Computed values

According to LDA on r2SCAN+rVV10 geometries, a slab model of the monoclinic ZrO₂ (1̄11) surface (P21/c, free-standing, 6 cation layers) (2 H₂O per face per 44 Å² cell, with 2 Gd substituting Zr and 1 O vacancy in the same cell, dopants in cation layer 2) (remark: the same calculation in r2SCAN+rVV10 missed its lab check) has a segregation energy E_seg relative to the centre of the film (negative if favourable) of -0.274 eV per Gd.